Simulation summary

Task: estimate the DFT-PBEsol result for GaB3As4 (P-43m).
Answer: maximum zone-centre vibrational frequency of the computational cell 637.8 cm^-1 and enthalpy of mixing ΔH_mix from the F-43m end members GaAs and BAs 184.1 meV atom⁻¹

Task: estimate the DFT-PBEsol result for Na7LiO4 (P-43m).
Answer: maximum zone-centre vibrational frequency of the computational cell 378.2 cm^-1

Task: estimate the DFT-PBEsol result for B2AsN (#115).
Answer: maximum zone-centre vibrational frequency of the computational cell 940.3 cm^-1 and enthalpy of mixing ΔH_mix from the F-43m end members BN and BAs 714.3 meV atom⁻¹

Q: What does DFT-PBEsol give for W (Im-3m)?
A: The maximum zone-centre vibrational frequency of the computational cell is 181.2 cm^-1, the Voigt-Reuss-Hill Poisson ratio ν_VRH is 0.293, the polycrystalline longitudinal sound velocity is 5.252 km s⁻¹, the polycrystalline transverse sound velocity is 2.844 km s⁻¹ and the θD from elastic constants is 377.2 K.
Experimentally, it has a Poisson's ratio of 0.28 (bcc), a longitudinal speed of sound of 5208 m/s (bcc, polycrystal), a transverse speed of sound of 2887 m/s (293 K, annealed) and a Debye temperature of 400 K (calorimetric, low-temperature limit).

Task: estimate the DFT-PBEsol result for rocksalt TiN (#225).
Answer: maximum zone-centre vibrational frequency of the computational cell 559.7 cm^-1, Voigt-Reuss-Hill Poisson ratio ν_VRH 0.241, polycrystalline longitudinal sound velocity 9.982 km s⁻¹, polycrystalline transverse sound velocity 5.832 km s⁻¹ and θD from elastic constants 915.5 K
Measurements on TiN (Fm-3m) find a Poisson's ratio of 0.25, a longitudinal speed of sound of 9.4 km/s (Brillouin scattering), a transverse speed of sound of 5.72 km/s (Brillouin scattering) and a Debye temperature of 636 K (rock-salt (B1)).

Q: What does DFT-PBEsol give for marcasite FeS2 (#58)?
A: The maximum zone-centre vibrational frequency of the computational cell is 481.4 cm^-1.

Q: What does DFT-PBEsol give for Al3BN4 (P-43m)?
A: The maximum zone-centre vibrational frequency of the computational cell is 759.2 cm^-1 and the enthalpy of mixing ΔH_mix from the F-43m end members BN and AlN is 216.0 meV atom⁻¹.

Task: estimate the DFT-PBEsol result for w-BN (#186).
Answer: maximum zone-centre vibrational frequency of the computational cell 1118 cm^-1

Q: What does DFT-PBEsol give for NaH (Fm-3m)?
A: The maximum zone-centre vibrational frequency of the computational cell is 840.2 cm^-1, the Voigt-Reuss-Hill Poisson ratio ν_VRH is 0.170, the polycrystalline longitudinal sound velocity is 5.951 km s⁻¹, the polycrystalline transverse sound velocity is 3.752 km s⁻¹ and the θD from elastic constants is 513.2 K.

Task: estimate the PET-OMAD-S (machine-learned potential) result for K3Ba (Fm-3m).
Answer: maximum zone-centre vibrational frequency of the computational cell 95.97 cm^-1 and ΔH_mix from the Im-3m end members K and Ba 86.16 meV atom⁻¹

Task: estimate the DFT-PBEsol result for KI (Fm-3m).
Answer: maximum zone-centre vibrational frequency of the computational cell 107.7 cm^-1, Voigt-Reuss-Hill Poisson ratio ν_VRH 0.286, polycrystalline longitudinal sound velocity 2.521 km s⁻¹, polycrystalline transverse sound velocity 1.381 km s⁻¹ and θD from elastic constants 130.7 K
In experiments on it, the Poisson's ratio is 0.3, the longitudinal speed of sound is 2.54 km/s (rock salt, single crystal, 298 K, Hill average of single-crystal constants, ultrasonic pulse), the transverse speed of sound is 1.382 km/s (rock salt, single crystal, 295 K, Hill average of single-crystal constants, ultrasonic pulse) and the Debye temperature is 131 K (NaCl structure, 298 K, from elastic constants).

Task: estimate the DFT-PBEsol result for Li4SO (#123).
Answer: maximum zone-centre vibrational frequency of the computational cell 651.2 cm^-1